Task: estimate the DFT (LDA) result for t-phase HfO2 (space group P42/nmc) (lattice-matched to the polar phase's (101) plane under +2% biaxial strain, in its own preferred orientation by energy) (remark: not checked against measurements; the tetragonal cell is distorted, and is tetragonal only on average).
Answer: short lattice constant of the pseudocubic cell 5.002 Å, intermediate axis length of the pseudocubic unit cell 5.077 Å and largest pseudocubic lattice parameter 5.114 Å

Q: What does rev-vdW-DF2//r²SCAN+rVV10 give for the etch step *RuCl3 + *Cl → RuCl4(g) (the Ru is an adatom, and takes Cl from the terrace) on Ru(0001) with 4.0 Cl per nm² on its terrace (1.01 nm² cell) (remark: not checked against measurements; a lower path may exist; a structure isn't fully relaxed; the open-shell product is less sure; the saddle may be that of another motion)?
A: The E_a,overall (largest rise from any state to a later one, incl. desorption) is 6.05 eV.